crystal, system, theory, remark, result
reaction Rh(hfac)(CO)2* + O* → Rh(hfac)(CO)* + CO2* on Rh(111) precovered with 7.6 O per nm², "1.57 nm² cell, hfac: hexafluoroacetylacetonate", harmonic transition-state theory on RPBE//rev-vdW-DF2, "the layer rearranges into a higher form than its reference, and a lower one may exist; the layer has a lower arrangement that the search missed; the search may have missed a lower arrangement of the layer; the barrier may be too low, as DFT didn't follow the whole path; DFT didn't follow the whole path; may be too fast, as any rise to the separated fragments isn't counted", base-10 logarithm of the per-site forward rate constant in s⁻¹ at 200 °C and unit coverages -2.0; base-10 logarithm of the per-site forward rate constant in s⁻¹ at 300 °C and unit coverages 0.6; base-10 logarithm of the per-site forward rate constant in s⁻¹ at 400 °C and unit coverages 2.5
reaction Ir(EtCp)(chd)* → Ir(EtCp)* + chd* on Ir(111) precovered with 5.6 CO per nm², "1.61 nm² cell, chd: 1,3-cyclohexadiene", harmonic transition-state theory on r2SCAN+rVV10//rev-vdW-DF2, "the same calculation in rev-vdW-DF2 missed its lab check on clean surfaces' barriers; the barrier may be too high, as the path starts above the reactants' lowest state; DFT didn't follow the whole path; may be too fast, as any rise to the separated fragments isn't counted", lg(k_fwd/s⁻¹) at 200 °C -2.0; lg(k_fwd/s⁻¹) at 300 °C 0.6; lg(k_fwd/s⁻¹) at 400 °C 2.4
the reaction AlH3(N(CH3)3)* → AlH3* + N(CH3)3* on Al-terminated RuAl(100) precovered with 2.5 acac per nm², "1.61 nm² cell, acac: acetylacetonate", harmonic transition-state theory on RPBE//rev-vdW-DF2, "the barrier may be too high, as the path starts above the reactants' lowest state; may be too fast, as any rise to the separated fragments isn't counted; the reactant is unbound in this method, so this means little", lg(k_fwd/s⁻¹) at 200 °C 9.3; lg(k_fwd/s⁻¹) at 300 °C 10.1; lg(k_fwd/s⁻¹) at 400 °C 10.7
surface reaction N₂H₄* → NH₂NH* + H* over Ru(101̄5) in the presence of 1.8 adsorbed acac groups per nm², "1.69 nm² cell, acac: acetylacetonate", harmonic transition-state theory on rev-vdW-DF2, this method missed its lab check on clean surfaces' barriers, "lg(k_fwd/s⁻¹) at 200 °C 6.1; lg(k_fwd/s⁻¹) at 300 °C 7.3; lg(k_fwd/s⁻¹) at 400 °C 8.2; log10 kb (s⁻¹ per site, unit coverages) at 300 °C 4.7"